r2SCAN+rVV10 run on H-precovered 4H-SiC(0001̄) surface with bilayer steps, bare only where the reaction needs open sites, reaction SiF4(g) → SiF3* + F* (dissociative adsorption; SiF3 goes to the Si atom and F to the C atom) at an atom of a step's edge and the lower terrace's nearest (bare Si and bare C), in-plane supercell area 2.62 nm² finished: R(Si-Si) in the transition-state geometry, new bond = 2.50 Å, transition-state interatomic distance of the F–C bond made in the reaction = 2.29 Å, d(Si–F) at the TS (bond cleaved) = 1.71 Å, lower limit of the transition-state imaginary frequency = 288 cm⁻¹
r2SCAN+rVV10 run on clean adatom-reconstructed Si(111)-2×2, reaction SiF4(g) → SiF3* + F* (dissociative adsorption; SiF3 goes to the Si rest atom and F to the Si adatom) at an adatom and the nearest rest atom (bare Si and bare Si), A_cell = 1.54 nm² finished: silicon-silicon distance at the transition state for the bond the reaction forms = 2.38 Å, TS bond length of the new F-Si bond = 2.20 Å, TS bond length of the scissile Si-F bond = 1.81 Å